Tungsten at the zinc position (W_Zn) in ordered Mg0.5Zn0.5O (space group Pmc21, No. 26) (ordered phase of the alloy) was studied in r2SCAN, where its W–O nearest-neighbour bond length for charge +4 equals 1.81 angstrom, its displacement of W from the lattice site in charge state +4 equals 0.27 angstrom, its W–O nearest-neighbour bond length for charge +2 equals 1.94 angstrom, its displacement of W from the lattice site in charge state +2 equals 0.31 angstrom, its W–O nearest-neighbour bond length for charge +1 equals 1.94 angstrom and its displacement of W from the lattice site in charge state +1 equals 0.32 angstrom.